DFT results

## UFe2Zn20 in #227
r2SCAN meta-GGA results
N(EF) with SOC: 0.32 per eV per atom

## LiTi2CoIr2Al2 in #115
r2SCAN meta-GGA results
N(EF) with SOC: 0.58 per eV per atom
E_coh with spin-orbit coupling: 5.27 eV per atom